Simulation summary

| Crystal | Symmetry | Case | Functional | Remark | Result |
|---|---|---|---|---|---|
| zinc-blende GaAs | F-43m | Au on Ga's site | r2SCAN | this charge state isn't settled | Bader charge of the Au atom (defect charge 0) -0.24 e |
| MgO | Fm-3m | interstitial Au | r2SCAN | - | Bader charge of the Au atom (defect charge +3) 0.83 e; Bader charge of the Au atom (defect charge +2) 0.37 e; Bader charge of the Au atom (defect charge +1) 0.03 e; Bader charge of the Au atom (defect charge 0) -0.52 e; Bader charge of the Au atom (defect charge -1) -1.08 e |
| 3C-carborundum | F-43m | Au(Si) defect | r2SCAN | - | Bader charge of the Au atom (defect charge +1) 0.33 e; Bader charge of the Au atom (defect charge 0) 0.25 e; Bader charge of the Au atom (defect charge -1) 0.17 e |
| cubic yttrium(III) oxide | Ia-3 | Au(i) defect | r2SCAN | the guest may have taken a host atom's site | Bader charge of the Au atom (defect charge -1) -0.72 e |
| CuAu-ordered Ga0.5Al0.5As | P-4m2 | Au(Ga) defect, atomically ordered alloy | r2SCAN | - | Bader charge of the Au atom (defect charge 0) -0.22 e; Bader charge of the Au atom (defect charge -1) -0.26 e; Bader charge of the Au atom (defect charge -2) -0.31 e |
| ordered In0.125Al0.875N | Cm | Au(Al) defect, alloy with ordered site occupancy, 4b crystallographic site with 4 adjacent nitrogen atoms, 1.90 Å away on average | r2SCAN | this charge state isn't settled | Bader charge of the Au atom (defect charge +1) 0.66 e; Bader charge of the Au atom (defect charge 0) 0.51 e |
| Si2ON2 (disilicon dinitride oxide) | Cmc21 | Au(Si) defect | r2SCAN | - | Bader charge of the Au atom (defect charge +2) 1.19 e; Bader charge of the Au atom (defect charge 0) 1.06 e; Bader charge of the Au atom (defect charge -1) 0.93 e; Bader charge of the Au atom (defect charge -2) 0.66 e; Bader charge of the Au atom (defect charge -3) 0.21 e; Bader charge of the Au atom (defect charge -5) -0.61 e |
| α-Al2O3 | R-3c | interstitial Au | r2SCAN | this charge state isn't settled | Bader charge of the Au atom (defect charge -3) -2.14 e |
| ZnSe (zinc monoselenide) | - | Au(Zn) defect | r2SCAN | - | Bader charge of the Au atom (defect charge -1) -0.02 e |
| 2H-molybdenum(IV) sulfide | - | Au(i) defect | r²SCAN+rVV10 | this charge state isn't settled | Bader charge of the Au atom (defect charge -1) 0.18 e |
| beta-gallia | C2/m | Au(Ga) defect, Wyckoff letter i, multiplicity 4, bonded to 6 O, mean bond length 2.00 Å | r2SCAN | this charge state isn't settled | Bader charge of the Au atom (defect charge 0) 1.26 e |